Computed values

r²SCAN+rVV10 gives La2SnS (R-3m) a net magnetization of 0.0 μB/atom. r²SCAN predicts that Ca2PdAs (Cmcm) has a net magnetization of 0.0 μB/atom.